First-principles data

According to BEEF-vdW, the (100) surface of LuAu4 (I4/m) (9.9 Å film) has an average DOS within approximately ±0.2 eV of the Fermi level of 0.384 states/eV per atom.